Calculated properties

Formula, Symmetry, Method, Result
hexagonal Ga2Pt3Sc, P63/mmc, r2SCAN, product of resistivity and electron mean free path along the least favourable axis 28.2 ×10⁻¹⁶ Ω m²
tetragonal Cr3Mn2N, P41, r2SCAN, product of resistivity and electron mean free path along the least favourable axis 98.8 ×10⁻¹⁶ Ω m²
tetragonal HfNiY, P4/nmm, r2SCAN, product of resistivity and electron mean free path along the least favourable axis 15.9 ×10⁻¹⁶ Ω m²
BaPdZnGe2, I-4m2, r2SCAN, product of resistivity and electron mean free path along the least favourable axis 16.2 ×10⁻¹⁶ Ω m²
rhombohedral Ca3O6Ta, R-3, r2SCAN, product of resistivity and electron mean free path along the least favourable axis 58.7 ×10⁻¹⁶ Ω m²; degree of spin polarization of the current -100 %
Er4Co3Ga16, P4/mmm, r2SCAN, product of resistivity and electron mean free path along the least favourable axis 96.8 ×10⁻¹⁶ Ω m²
La4CuZn3, P4/mmm, r2SCAN, product of resistivity and electron mean free path along the least favourable axis 24.6 ×10⁻¹⁶ Ω m²
Ti8Zn, I4/mmm, r2SCAN, product of resistivity and electron mean free path along the least favourable axis 26.9 ×10⁻¹⁶ Ω m²
tetragonal Ga2In2Sr, I4/mmm, r2SCAN, product of resistivity and electron mean free path along the least favourable axis 34.6 ×10⁻¹⁶ Ω m²
orthorhombic Co5LaZn7, Imm2, r2SCAN, product of resistivity and electron mean free path along the least favourable axis 22.1 ×10⁻¹⁶ Ω m²; degree of spin polarization of the current 65 %
orthorhombic CoNi2Ta, Pmmn, r2SCAN, product of resistivity and electron mean free path along the least favourable axis 23.1 ×10⁻¹⁶ Ω m²
orthorhombic Ca3La3Si4, Amm2, r2SCAN, product of resistivity and electron mean free path along the least favourable axis 101 ×10⁻¹⁶ Ω m²